Q: What does PET-OMat-S (machine-learned potential) give for AgAuInNi (P3m1, #156)?
A: The elastic stiffness c44 is 35.75 GPa, the Poisson's ratio ν_H in the Hill approximation is 0.396, the longitudinal sound velocity v_l (polycrystalline) is 3.252 km/s, the polycrystalline transverse sound velocity is 1.348 km/s and the elastic Debye temperature θ_D is 174.8 K.

Task: estimate the PBEsol result for Ag3Mn3S8V (R-3m, #166).
Answer: volume 16.9 Å3/atom

Task: estimate the SevenNet-0 (machine-learned potential) result for Fe2IrMn3Si6 (C2/m, #12).
Answer: volume 11.4 Å3/atom

Q: What does HSE06 give for Al2Ga5P5Sb2 (R3m, #160)?
A: The computed energy gap is 0.52 eV.

Q: What does BEEF-vdW give for Ag6Si (P4/mmm, #123)?
A: The volume is 18.9 Å3/atom.

Q: What does DD-PBE0 give for MnNa2SnTe4 (P-4, #81)?
A: The net magnetic moment μ is 0.00 Bohr magnetons per atom.

Task: estimate the r2SCAN result for CuPd2Sn (Pmmn, #59).
Answer: volume 15.4 Å3/atom

Q: What does PBEsol give for LuSiSm (I4/mmm, #139) (on the lattice of SmScSi)?
A: The mean NN distance is 2.941 Å and the mean distance d_avg of the 8 nearest atoms from the Lu site is 2.945 Å.